Computed values

Calculations on tetragonal Sc$_{2}$CoAl$_{4}$Ge$_{2}$ (space group I4/mmm, #139) with r²SCAN yield a resistivity times mean free path along worst axis of 75.1 ×10⁻¹⁶ Ω m².
Calculations on CsCuMnSe3 (space group P21/m) with r2SCAN+rVV10 yield a resistivity times mean free path along worst axis of 245 ×10⁻¹⁶ Ω m² and a spin polarisation of current of 56 %.
With r²SCAN, we obtain for tetragonal Y$_{2}$Cu$_{2}$Sn (space group P4/mbm, #127) a resistivity times mean free path along worst axis of 28.8 ×10⁻¹⁶ Ω m².
Calculations on orthorhombic Sr$_{2}$PdPtIn$_{4}$ (space group Amm2, #38) with r²SCAN yield a resistivity times mean free path along worst axis of 24.3 ×10⁻¹⁶ Ω m².
With r²SCAN, we obtain for Ba3Ag2Al4 (space group C2/m) a resistivity times mean free path along worst axis of 49.8 ×10⁻¹⁶ Ω m².
With r²SCAN, we obtain for hexagonal NbNi$_{6}$Ga (space group P-6m2, #187) a resistivity times mean free path along worst axis of 42.0 ×10⁻¹⁶ Ω m².
With r²SCAN, we obtain for tetragonal Ni$_{2}$Pd (space group I4/mmm, #139) a resistivity times mean free path along worst axis of 8.48 ×10⁻¹⁶ Ω m² and a spin polarisation of current of 26 %.
Calculations on rhombohedral Ca$_{3}$TaNb$_{3}$N$_{8}$ (space group R-3m, #166) with r²SCAN yield a resistivity times mean free path along worst axis of 31.0 ×10⁻¹⁶ Ω m².
With r²SCAN, we obtain for rhombohedral La$_{3}$Pd$_{7}$B$_{2}$ (space group R-3m, #166) a resistivity times mean free path along worst axis of 18.9 ×10⁻¹⁶ Ω m².
Calculations on RhAuBi2 (space group P-3m1) with r²SCAN yield a resistivity times mean free path along worst axis of 17.4 ×10⁻¹⁶ Ω m².
Calculations on orthorhombic Ti$_{2}$Ni$_{2}$Sn (space group Cmmm, #65) with r²SCAN yield a resistivity times mean free path along worst axis of 33.8 ×10⁻¹⁶ Ω m².
With r²SCAN, we obtain for tetragonal MgRh$_{4}$Zn$_{2}$Si (space group P4/mmm, #123) a resistivity times mean free path along worst axis of 14.6 ×10⁻¹⁶ Ω m².
Calculations on hexagonal Ba$_{5}$GaAl$_{5}$ (space group P-6m2, #187) with r²SCAN yield a resistivity times mean free path along worst axis of 43.9 ×10⁻¹⁶ Ω m² and a spin polarisation of current of 1 %.
Calculations on rhombohedral Ba$_{8}$Pd$_{3}$Ag (space group R-3m, #166) with r2SCAN+rVV10 yield a resistivity times mean free path along worst axis of 41.2 ×10⁻¹⁶ Ω m² and a spin polarisation of current of 43 %.
With r2SCAN+U, we obtain for Bi5Cu2O12 (space group C2/m) a resistivity times mean free path along worst axis of 113 ×10⁻¹⁶ Ω m² and a spin polarisation of current of -100 %.
Calculations on hexagonal Gd$_{3}$Mg$_{3}$Hg$_{2}$Zn (space group P-62m, #189) with r²SCAN yield a resistivity times mean free path along worst axis of 46.4 ×10⁻¹⁶ Ω m².